First-principles data

Mo in Im-3m, random substitution of molybdenum by titanium, 12.0 defects per 100 lattice sites
functional: LDA on PBEsol geometries
DOS at EF: 0.54 states/(eV atom)

NiSi in Pnma, random substitution of silicon by magnesium, defect-to-lattice-site ratio 12.0:100, corresponding to 24% of the silicon positions
functional: LDA on PBEsol geometries
remark: a cell changed shape, which a film might not allow
DOS at EF: 0.32 states/(eV atom)

CoAl in Pm-3m, carbon atoms inserted at random interstitial positions, 6.1 defects per 100 lattice sites, initialized ferromagnetically
functional: LDA on PBEsol geometries
remark: not fully relaxed
DOS at EF: 0.66 states/(eV atom)

RhSi in Pnma, randomly placed Si vacancies, 12.0 per 100 lattice sites, or 24% of the Si sites
functional: LDA on PBEsol geometries
remark: the lattice partly rebuilt itself on relaxing; a cell changed shape, which a film might not allow; not fully relaxed
DOS at EF: 0.43 states/(eV atom)

IrSi in Pnma, free-standing 1.33 nm diameter [010] nanowire, 32 atoms per repeat, as Ir16Si16
functional: PBEsol + non-self-consistent spin-orbit coupling on rescaled r2SCAN geometries
DOS at EF: 0.618 states/(eV atom)

Cu in Fm-3m, random substitution of copper by indium, 5.8 defects per 100 lattice sites
functional: LDA on PBEsol geometries
DOS at EF: 0.28 states/(eV atom)

Ru in P6_3/mmc, random substitution of ruthenium by copper, 3.1 defects per 100 lattice sites
functional: r2SCAN on PBEsol geometries
DOS at EF: 0.81 states/(eV atom)

amorphous-phase Ir36Ta54N10, quenched from the melt
functional: r2SCAN on PBEsol geometries
remark: not fully relaxed; a learned potential made the glass
density of states at the Fermi energy N(EF): 0.57 states/(eV atom)

CoSi2 in Fm-3m, randomly placed Al atoms on Si sites, 5.8 per 100 lattice sites, or 9% of the Si sites
functional: PBEsol
DOS at EF: 0.40 states/(eV atom)

Cr3Si in Pm-3n, random substitution of chromium by silicon, 8% Cr-site defects, equivalent to 6.2 in every 100 lattice sites, spins initialized ferromagnetically
functional: PBEsol
DOS at EF: 0.73 states/(eV atom)

Ni in Fm-3m, free-standing 0.61 nm diameter [110] nanowire, 7 atoms per repeat
functional: RPBE on rescaled PBEsol geometries
DOS at EF: 2.18 states/(eV atom)

W in Im-3m, random substitution of tungsten by sulfur, 3.0 defects per 100 lattice sites
functional: PBEsol
DOS at EF: 0.46 states/(eV atom)

Cu3Al in Pmmn, freestanding [100]-oriented nanowire, 0.47 nm in diameter,, a shorter than b, 6 atoms per repeat, as Al2Cu4
functional: r2SCAN
DOS at EF: 0.390 states/(eV atom)

Ir in Fm-3m, freestanding [100]-oriented nanowire, 2.04 nm in diameter,, 88 atoms per unit cell
functional: RPBE on rescaled r2SCAN geometries
DOS at EF: 1.20 states/(eV atom)

ZrSi2 in Cmcm, free-standing 0.73 nm thick (001) film, 4 atomic layers
functional: PBEsol + non-self-consistent spin-orbit coupling on rescaled r2SCAN geometries
DOS at EF: 0.382 states/(eV atom)

Nb3Al in Pm-3n, free-standing (110) nanofilm (thickness 0.64 nm), 7 atomic layers thick, Nb surface and Al subsurface layers on each side, 0.92 Å apart before relaxation
functional: PBEsol on rescaled r2SCAN geometries
DOS at EF: 0.893 states/(eV atom)

Al3Zr in I4/mmm, nitrogen atoms inserted at random interstitial positions, D0₂₃-type, 5.8 for every 100 host lattice sites
functional: LDA on PBEsol geometries
remark: the interstitials may not be on their most stable site
DOS at EF: 0.27 states/(eV atom)

TiSi2 in Cmcm, freestanding [001]-oriented nanowire, 0.78 nm in diameter,, 12 atoms/cell, cell formula Ti4Si8
functional: r2SCAN
remark: magnetic here, unlike the bulk, perhaps spuriously
DOS at EF: 0.523 states/(eV atom)

Pt2Al3 in P-3m1, freestanding [0001]-oriented nanowire, 0.44 nm in diameter,, 5 atoms/cell, cell formula Al3Pt2
functional: PBEsol on rescaled r2SCAN geometries
DOS at EF: 0.161 states/(eV atom)

RuAl in Pm-3m, disorder due to antisite defects, Bragg–Williams order parameter 0.51, with 1 for perfect order and 0 for complete disorder, initialized ferromagnetically
functional: r2SCAN on PBEsol geometries
remark: this functional tends to overestimate metals' moments; relaxed without spin
DOS at EF: 0.49 states/(eV atom)
excess energy per atom over the defect-free crystal: 0.271 eV/atom

amorphous-phase Ru45Al30N25, quenched from the melt
functional: r2SCAN on PBEsol geometries
remark: its elements have begun to separate, so it may depend on the cell's size; not fully relaxed; a learned potential made the glass
density of states at the Fermi energy N(EF): 0.51 states/(eV atom)

amorphous-phase V3Si, melt-quenched, collinear ferromagnetic initialisation
functional: PBEsol
remark: a learned potential made the glass
density of states at the Fermi energy N(EF): 0.89 states/(eV atom)
energy above the Pm-3n crystal: 0.257 eV/atom

Ti in P6_3/mmc, free-standing (10-11) nanofilm (thickness 0.67 nm), 6 atomic planes, both surfaces ending in Ti 0.37 Å above the adjacent plane as cut
functional: RPBE on rescaled r2SCAN geometries
remark: functionals differ widely on its moments
DOS at EF: 1.70 states/(eV atom)

amorphous-phase Ti36Si54C10, quenched from the melt
functional: r2SCAN on PBEsol geometries
remark: some light atoms bonded to each other; a learned potential made the glass
density of states at the Fermi energy N(EF): 0.46 states/(eV atom)